## tetragonal TaWGe2Si2 (space group No. 123), (110) slab, thickness t = 11.6 Å
DFT (LDA) results
work function: 4.61 eV

## CaYIr, (110) thin film, roughly 7 Å in thickness, outermost Ca sites occupied by La
DFT-PBEsol results
work function: 3.22 eV

## tetragonal Sr2MgAu (space group No. 123), (110) slab, thickness t = 10.8 Å
DFT (r2SCAN) results
work function: 2.57 eV

## tetragonal Hf4TiN4 (space group No. 87), (001) slab, thickness t = 6.8 Å
TM results
work function: 2.94 eV

## TiAu2Zn2 (space group Cmcm), (110) surface, 8.2 Å film
DFT (LDA) results
work function: 4.61 eV

## tetragonal CaCoNiSi2 (space group No. 119), (100) slab, thickness t = 5.8 Å
DFT-PBEsol results
work function: 4.04 eV

## CaLa2O2, (101) thin film, ~12 Å thick, indexed on the ordered crystal's axes, outermost La replaced by Pr
SOGGA results
work function: 2.25 eV

## tetragonal Sc3Pd2Zn (space group No. 123), (110) slab, thickness t = 4.7 Å
HSEsol results
work function: 3.50 eV